[Stillinger-Weber (force field)] CdHgSTe [Pmm2], +1.6% biaxial strain in the (001) plane, other dimensions held: elastic strain energy = 4.695 meV/atom, average in-plane stress (σ_xx + σ_yy)/2 (tensile > 0) = 1.587 GPa
[DFT-PBEsol] Pb4 S3 Se2 Sn1 [Imm2, no. 44], -3% biaxial strain in (100), no Poisson relaxation: elastic strain energy = 21.47 meV/atom, average in-plane stress (σ_xx + σ_yy)/2 (tensile > 0) = -4.653 GPa
[PET-OMAD-S (machine-learned potential)] CsCl-type VRu, +4.5% strain along the [111] axis, no transverse cell relaxation: elastic strain energy = 28.25 meV/atom, stress along the uniaxial loading direction (positive for tension) = 14.56 GPa
[PET-OMAD-S (machine-learned potential)] Al1 Ga1 In1 N3 [P3m1, no. 156], uniaxial strain ∥ [0001]: +2%: elastic strain energy = 4.711 meV/atom, stress along the uniaxial loading direction (positive for tension) = 6.135 GPa